Ti2MoCo in P4/mmm, no. 123 by LDA (VWN) -> density of states within about 0.4 eV of the Fermi level 0.978 states/eV per atom, largest spin moment on one atom 0.000 μB
Ni4AlGe in Pmc21, neutral Ge vacancy, 24-atom cell by TM -> density of states within about 0.4 eV of the Fermi level 0.712 states/eV per atom
HfSnS3Te in Cm, neutral S-on-Te antisite (next to 3 Hf), 24-atom cell by optB86b-vdW -> density of states within about 0.4 eV of the Fermi level 0.099 states/eV per atom
Ru4Rh5 in I4/mmm, Fe substituting for Rh (next to 8 Rh and 4 Ru), 1 in 15 by SOGGA -> density of states within about 0.4 eV of the Fermi level 1.050 states/eV per atom, spin polarisation near the Fermi level -2.90 %
Ti3MoCo2Si3 in Amm2, Hf substituting for Ti (site 2 of 2), 1 in 12 by SG4 -> density of states within about 0.4 eV of the Fermi level 0.576 states/eV per atom
Sr6AuN in C2/m, no. 12 by SOGGA -> density of states within about 0.4 eV of the Fermi level 0.786 states/eV per atom
Y2PdGa7 in P-4m2, no. 115, neutral Ga antisite on the Y site, periodic cell with 30 atoms by HSEsol -> density of states within about 0.4 eV of the Fermi level 0.248 states/eV per atom
UNi4In in F-43m, no. 216, Cd at the In position, sublattice concentration 1/4 by PBEsol (remark: doubtful) -> density of states within about 0.4 eV of the Fermi level 1.770 states/eV per atom, net spin moment of the cell 0.000 μB
Pt5S4Se5Te in P3m1, no. 156, neutral Pt vacancy (site 4 of 5), periodic cell with 45 atoms by GFN1-xTB (tight binding) -> density of states within about 0.4 eV of the Fermi level 0.384 states/eV per atom
Mg2TiIr5B2 in P4/mbm, no. 127, Zr at the Ti position, sublattice concentration 1/4 by BEEF-vdW (remark: doubtful) -> density of states within about 0.4 eV of the Fermi level 0.231 states/eV per atom
Ni2CuBi4 in P21/m, Li substituting for Cu, 1 in 4 by HISS -> density of states within about 0.4 eV of the Fermi level 0.277 states/eV per atom
Ca3Au2Zn2Sb4 in P-3m1, neutral Sb-on-Zn antisite, 44-atom cell by HSE03 -> density of states within about 0.4 eV of the Fermi level 0.127 states/eV per atom
TiRu6Al5 in C2/m, no. 12, In at the Al position (site 1 of 3), sublattice concentration 1/15 by PBEsol -> density of states within about 0.4 eV of the Fermi level 0.756 states/eV per atom
Ca2Cu4Zn3Al in P-4m2, neutral Cu-on-Zn antisite (5-fold site), 30-atom cell by HSE06 -> density of states within about 0.4 eV of the Fermi level 0.352 states/eV per atom
Sr2Ni4SnSb3 in P-4m2, no. 115 by LDA -> density of states within about 0.4 eV of the Fermi level 0.600 states/eV per atom
Ti2In5 in P4/mbm, no. 127 by WC -> density of states within about 0.4 eV of the Fermi level 0.680 states/eV per atom
Ga2SbBi in I-42d, no. 122 by v2-sregTM -> density of states within about 0.4 eV of the Fermi level 0.053 states/eV per atom
Hf2TaS4Se2 in P-3m1 by LDA -> density of states within about 0.4 eV of the Fermi level 0.276 states/eV per atom
A15 V3Pt in Pm-3n, no. 223, Ga at the Pt position, sublattice concentration 1/8 by HSEsol -> density of states within about 0.4 eV of the Fermi level 0.644 states/eV per atom
Pd5Ag4Zn in P4/mmm, no. 123 by PBEsol -> density of states within about 0.4 eV of the Fermi level 0.508 states/eV per atom
Ta2W2SSe7 in Pm, no. 6 by HSE12s -> density of states within about 0.4 eV of the Fermi level 0.361 states/eV per atom
TiIr4Zn2Ga in P4/mmm, Zr substituting for Ti, 1 in 4 by vdW-DF2 -> density of states within about 0.4 eV of the Fermi level 0.266 states/eV per atom
Pd6CuGa in P4/mmm, no. 123, neutral Cu vacancy, periodic cell with 32 atoms by HISS -> density of states within about 0.4 eV of the Fermi level 0.632 states/eV per atom
Hf5Ti2C7 in P-1, no. 2, O at the C position (site 2 of 4), sublattice concentration 1/14 by r²SCAN -> density of states within about 0.4 eV of the Fermi level 0.150 states/eV per atom